First-principles data

ScRu₃Ga₂ in Cmmm, no. 65 by r²SCAN -> formation energy -0.48 eV per atom
Rb₂AgGdF₆ in Fm-3m, no. 225 by r²SCAN -> formation energy -3.12 eV per atom
Y₃Mg₄Au₄ in Immm, no. 71 by r²SCAN -> interband ε2 (3 eV) 5.4, interband ε2 (5 eV) 5.8
YCoRh2C in P4/mmm by r²SCAN -> mean Bader charge (Y) 1.70 e, mean Bader charge (Co) 0.12 e, mean Bader charge (Rh) -0.43 e, mean Bader charge (C) -0.96 e